Simulation summary

At the transition-state theory on rev-vdW-DF2//r2SCAN+rVV10 (no better than guessing on published processes) level, the initial uptake of TiCl4 with no inhibitor on bare ruthenium(0001) versus amorphous TiO<sub>2</sub>, OH coverage 4.1 nm⁻² (under 10 Pa of precursor) (remark: this method missed its lab check on sticking probabilities; first steps on ideal surfaces, not a film's selectivity; one patch of a glass that a learned potential made; this approach missed its lab check on selectivity; uptake on Ru(0001) may be too high; uptake on TiO2 may be too high) shows a log10 of the uptake rate on Ru(0001) over that on TiO2 (150 °C) of 0.0, a log10 of the uptake rate on Ru(0001) over that on TiO2 (250 °C) of 0.0 and a log10 of the uptake rate on Ru(0001) over that on TiO2 (350 °C) of 0.0.